First-principles data

formula & symmetry & case & functional & remark & result \\
\hline
Bi/1H-MoS$_{2}$ free-standing monolayer with two adjacent top-face S monovacancies (one Bi atom) & - & - & RPBE on r²SCAN+rVV10 geometries & the same calculation in r2SCAN+rVV10 missed its lab check & binding energy at the most stable site, relative to the free atom (positive = bound) 2.11 eV; penetration transition-state energy vs. free atom 4.47 eV; energy at the most stable site relative to an adatom on the pristine sheet -2.16 eV; transition-state energy for passing through the sheet, relative to an adatom on the pristine sheet 4.42 eV \\
one Cu atom on free-standing pristine monolayer GaS & - & - & HSE06+rVV10 on r²SCAN+rVV10 geometries & the same calculation in r2SCAN+rVV10 missed its lab check & binding energy at the most stable site, relative to the free atom (positive = bound) 1.09 eV \\
In single atom on defective free-standing 1H-MoSe$_{2}$ monolayer with one missing Mo atom & - & - & rev-vdW-DF2 on r²SCAN+rVV10 geometries & the same calculation in r2SCAN+rVV10 missed its lab check & binding energy at the most stable site, relative to the free atom (positive = bound) 3.89 eV; energy at the most stable site relative to an adatom on the pristine sheet -2.83 eV \\
single Rh atom on suspended single-layer 1T-HfSe$_{2}$ with one V_Se in the top face & - & - & RPBE on r²SCAN+rVV10 geometries & the same calculation in r2SCAN+rVV10 missed its lab check & binding energy at the most stable site, relative to the free atom (positive = bound) 4.86 eV; energy at the most stable site relative to an adatom on the pristine sheet -1.21 eV \\
one Ir atom on free-standing monolayer 1H-MoTe2 with O in place of one Te of the upper face & - & - & r²SCAN+rVV10 & this method missed its lab check & binding energy at the most stable site, relative to the free atom (positive = bound) 5.03 eV; most favorable site energy measured from bulk iridium 2.55 eV; energy at the most stable site relative to an adatom on the pristine sheet -1.59 eV \\
one Pd atom on free-standing pristine graphene, at 4% biaxial tension & - & - & rev-vdW-DF2 on r²SCAN+rVV10 geometries & the same calculation in r2SCAN+rVV10 missed its lab check & binding energy at the most stable site, relative to the free atom (positive = bound) 1.55 eV; penetration transition-state energy vs. free atom 7.59 eV \\
Cu & Fm-3m & Cl-Cl pair (Cl on Cu's site), 108-site supercell, 3.19 Å apart, on lattice sites 3.57 Å apart, sharing 4 host neighbours & PBEsol on rescaled r²SCAN geometries & the same calculation in r2SCAN missed its lab check on indium's pairs in Cu and Ag; the interaction reaches far, so further shells and periodic images may matter & binding energy E$_{b}$ (positive values indicate an attractive interaction) 0.284 eV \\
Sn single atom + 2 V_S2 (adjacent columns) in free-standing 1H-WS$_{2}$ monolayer & - & - & RPBE on r²SCAN+rVV10 geometries & the same calculation in r2SCAN+rVV10 missed its lab check; a lower state that displaces an atom of the sheet isn't counted & binding energy at the most stable site, relative to the free atom (positive = bound) 2.50 eV; energy at the most stable site relative to an adatom on the pristine sheet -2.03 eV \\
single Mn atom on freestanding pristine monolayer 1T-PtSe$_{2}$ & - & - & rev-vdW-DF2 on r²SCAN+rVV10 geometries & the same calculation in r2SCAN+rVV10 missed its lab check; may not be converged & binding energy at the most stable site, relative to the free atom (positive = bound) 2.45 eV; penetration transition-state energy vs. free atom -1.19 eV \\
Al & Fm-3m & W-N pair (W on Al's site and interstitial N), 108-site supercell, 2.08 Å apart, sharing no host neighbours, N beside 3 Al & PBEsol on rescaled r²SCAN geometries & not checked against measurements; takes r2SCAN's k-mesh correction, which is too large for this functional; the interaction reaches far, so further shells and periodic images may matter & binding energy E$_{b}$ (positive values indicate an attractive interaction) -0.649 eV \\
one Mo atom on free-standing pristine monolayer 1H-WSe$_{2}$, at 6% biaxial tension & - & - & r²SCAN+rVV10 & this method missed its lab check & binding energy at the most stable site, relative to the free atom (positive = bound) 4.27 eV; most favorable site energy measured from bulk molybdenum 1.73 eV \\
single Zr atom on unsupported single-vacancy (SV) graphene, one C removed and the 3 vacancy-edge atoms exchanged for N & - & - & rev-vdW-DF2 on r²SCAN+rVV10 geometries & the same calculation in r2SCAN+rVV10 missed its lab check & binding energy at the most stable site, relative to the free atom (positive = bound) 6.61 eV; penetration transition-state energy vs. free atom -4.78 eV; energy at the most stable site relative to an adatom on the pristine sheet -4.46 eV; transition-state energy for passing through the sheet, relative to an adatom on the pristine sheet -2.63 eV \\
Na adatom on a free-standing 1H-WSe$_{2}$ monolayer containing a single top-layer Se vacancy & - & - & r²SCAN+rVV10 & this method missed its lab check & binding energy at the most stable site, relative to the free atom (positive = bound) 2.05 eV; penetration transition-state energy vs. free atom 4.23 eV; most favorable site energy measured from bulk sodium -0.92 eV; E$_{TS}$ for penetration vs. bulk Na 5.37 eV; energy at the most stable site relative to an adatom on the pristine sheet -1.25 eV; transition-state energy for passing through the sheet, relative to an adatom on the pristine sheet 5.04 eV \\
one Ir atom on free-standing pristine graphene, at 2% biaxial tension & - & - & rev-vdW-DF2 on r²SCAN+rVV10 geometries & the same calculation in r2SCAN+rVV10 missed its lab check & binding energy at the most stable site, relative to the free atom (positive = bound) 1.65 eV; penetration transition-state energy vs. free atom 4.97 eV \\
single aluminum atom on free-standing graphene with a V6 hexavacancy (one ring) & - & - & HSE06+rVV10 on r²SCAN+rVV10 geometries & the same calculation in r2SCAN+rVV10 missed its lab check & binding energy at the most stable site, relative to the free atom (positive = bound) 6.68 eV; energy at the most stable site relative to an adatom on the pristine sheet -5.55 eV \\
one Sn atom on free-standing graphene with a six-atom hole (one ring) whose 6 rim atoms each carry one H & - & - & rev-vdW-DF2 on r²SCAN+rVV10 geometries & the same calculation in r2SCAN+rVV10 missed its lab check & binding energy at the most stable site, relative to the free atom (positive = bound) 1.39 eV; penetration transition-state energy vs. free atom 0.32 eV; energy at the most stable site relative to an adatom on the pristine sheet -0.92 eV; transition-state energy for passing through the sheet, relative to an adatom on the pristine sheet 0.79 eV \\
single Pd adatom on a free-standing h-BN monolayer containing a single N vacancy & - & - & rev-vdW-DF2 on r²SCAN+rVV10 geometries & the same calculation in r2SCAN+rVV10 missed its lab check & binding energy at the most stable site, relative to the free atom (positive = bound) 4.69 eV; penetration transition-state energy vs. free atom -0.86 eV; energy at the most stable site relative to an adatom on the pristine sheet -3.58 eV; transition-state energy for passing through the sheet, relative to an adatom on the pristine sheet 0.25 eV \\
Mn single atom on free-standing 1L h-BN with a four-atom vacancy cluster (one N plus three neighbours) whose 6 rim atoms are substituted by O & - & - & rev-vdW-DF2 on r²SCAN+rVV10 geometries & the same calculation in r2SCAN+rVV10 missed its lab check & binding energy at the most stable site, relative to the free atom (positive = bound) 0.23 eV; energy at the most stable site relative to an adatom on the pristine sheet -0.06 eV \\
single Sn atom on free-standing pristine h-BN monolayer & - & - & RPBE on r²SCAN+rVV10 geometries & the same calculation in r2SCAN+rVV10 missed its lab check & binding energy at the most stable site, relative to the free atom (positive = bound) 0.04 eV; penetration transition-state energy vs. free atom 8.09 eV \\
one Mg atom on free-standing monolayer GaSe with one Se vacancy in the upper face & - & - & HSE06+rVV10 on r²SCAN+rVV10 geometries & the same calculation in r2SCAN+rVV10 missed its lab check & binding energy at the most stable site, relative to the free atom (positive = bound) 2.04 eV; penetration transition-state energy vs. free atom -0.15 eV; energy at the most stable site relative to an adatom on the pristine sheet -1.85 eV; transition-state energy for passing through the sheet, relative to an adatom on the pristine sheet 0.05 eV \\
single Cr adatom on a free-standing pristine 1H-WSe$_{2}$ monolayer & - & - & r²SCAN+rVV10 & this method missed its lab check & binding energy at the most stable site, relative to the free atom (positive = bound) 0.89 eV; penetration transition-state energy vs. free atom 1.59 eV; most favorable site energy measured from bulk chromium 2.86 eV; E$_{TS}$ for penetration vs. bulk Cr 5.34 eV \\
Pd single atom on defective free-standing 1H-MoTe$_{2}$ monolayer with one missing Mo atom & - & - & RPBE on r²SCAN+rVV10 geometries & the same calculation in r2SCAN+rVV10 missed its lab check & binding energy at the most stable site, relative to the free atom (positive = bound) 4.62 eV; penetration transition-state energy vs. free atom -2.31 eV; energy at the most stable site relative to an adatom on the pristine sheet -2.86 eV; transition-state energy for passing through the sheet, relative to an adatom on the pristine sheet -0.55 eV \\
Ga single atom on defective free-standing 1H-WSe$_{2}$ monolayer with one missing W atom & - & - & RPBE on r²SCAN+rVV10 geometries & the same calculation in r2SCAN+rVV10 missed its lab check & binding energy at the most stable site, relative to the free atom (positive = bound) 3.59 eV; energy at the most stable site relative to an adatom on the pristine sheet -3.40 eV \\
single Ta adatom on a free-standing pristine 1H-MoTe$_{2}$ monolayer & - & - & HSE06+rVV10 on r²SCAN+rVV10 geometries & the same calculation in r2SCAN+rVV10 missed its lab check & binding energy at the most stable site, relative to the free atom (positive = bound) 7.08 eV \\
isolated bromine atom on freestanding graphene with a one-ring, six-atom nanopore whose 6 rim carbons are replaced by nitrogen & - & - & r²SCAN+rVV10 & barely checked against measurements & binding energy at the most stable site (relative to the free atom, positive if bound) 0.54 eV; energy relative to ½ Br2 (at its deepest site) 0.62 eV \\
single Mo adatom on free-standing monolayer h-BN with one B monovacancy under 4% biaxial tensile strain & - & - & r²SCAN+rVV10 & this method missed its lab check & binding energy at the most stable site, relative to the free atom (positive = bound) 9.47 eV; penetration transition-state energy vs. free atom -8.38 eV; most favorable site energy measured from bulk molybdenum -3.48 eV; E$_{TS}$ for penetration vs. bulk Mo -2.39 eV; energy at the most stable site relative to an adatom on the pristine sheet -9.20 eV; transition-state energy for passing through the sheet, relative to an adatom on the pristine sheet -8.11 eV \\
one Ti atom on free-standing pristine graphene sheet under 6% biaxial tension & - & - & HSE06+rVV10 on r²SCAN+rVV10 geometries & the same calculation in r2SCAN+rVV10 missed its lab check & binding energy at the most stable site, relative to the free atom (positive = bound) 2.15 eV; penetration transition-state energy vs. free atom 2.50 eV \\
single Ta atom on suspended single-layer 1T-PtSe$_{2}$ with one V_Se in the top face & - & - & r²SCAN+rVV10 & this method missed its lab check; a lower state that displaces an atom of the sheet isn't counted; a site away from the opening is lower & binding energy at the most stable site, relative to the free atom (positive = bound) 7.87 eV; most favorable site energy measured from bulk tantalum 0.43 eV \\
lone lithium adatom on suspended monolayer 1H-MoSe$_{2}$ with one Mo and three of its coordinating Se atoms missing, cut from the upper surface & - & - & HSE06+rVV10 on r²SCAN+rVV10 geometries & the same calculation in r2SCAN+rVV10 missed its lab check & binding energy at the most stable site, relative to the free atom (positive = bound) 2.91 eV; penetration transition-state energy vs. free atom -2.63 eV; energy at the most stable site relative to an adatom on the pristine sheet -1.28 eV; transition-state energy for passing through the sheet, relative to an adatom on the pristine sheet -1.00 eV \\
one Au atom on free-standing pristine monolayer 1H-MoS$_{2}$, at 2% biaxial tension & - & - & RPBE on r²SCAN+rVV10 geometries & the same calculation in r2SCAN+rVV10 missed its lab check & binding energy at the most stable site, relative to the free atom (positive = bound) 0.35 eV; penetration transition-state energy vs. free atom 4.96 eV \\
single Cs atom on free-standing monolayer 1H-MoS$_{2}$ with one S of the top layer substituted by O & - & - & RPBE on r²SCAN+rVV10 geometries & the same calculation in r2SCAN+rVV10 missed its lab check & binding energy at the most stable site, relative to the free atom (positive = bound) 1.74 eV; penetration transition-state energy vs. free atom 11.91 eV; energy at the most stable site relative to an adatom on the pristine sheet -0.36 eV; transition-state energy for passing through the sheet, relative to an adatom on the pristine sheet 13.29 eV \\
Co adatom on free-standing 1H-WS$_{2}$ monolayer with a WS_6 vacancy, one W removed with all six nearest S & - & - & r²SCAN+rVV10 & this method missed its lab check; the empty opening is metastable & binding energy at the most stable site, relative to the free atom (positive = bound) 5.97 eV; most favorable site energy measured from bulk cobalt -1.08 eV; energy at the most stable site relative to an adatom on the pristine sheet -3.83 eV \\